Calculated properties

Calculations on Zn diffusing interstitially in sapphire (alumina) (path: the lowest for long-range travel, charge +2) with DFT (PBEsol) (remark: not checked against measurements) yield a migration barrier of 2.30 eV.
With RPBE, we obtain for the W adatom on Si-terminated W5Si3-type W5Si3(101) (top atoms shifted to the lowest form found in the cut's own cell) (remark: the same calculation in r2SCAN missed its lab check on pure metals' adatoms; its lowest form is W on Si's site plus Si adatom; a lower path may exist; uses lower magnetic states in which it wasn't relaxed) a migration barrier (along [-1-11]) of 2.35 eV, an activation energy of diffusion, formation plus migration (along [-1-11], stoichiometric crystal at 300 °C) of 2.66 eV, a migration barrier counted from the lowest metastable state on its path (along [-1-11]) of 1.74 eV, a saddle-point energy relative to the unreconstructed defect (along [-1-11]) of 1.58 eV, a migration barrier (across [-1-11]) of 2.57 eV and an activation energy of diffusion, formation plus migration (across [-1-11], stoichiometric crystal at 300 °C) of 2.88 eV.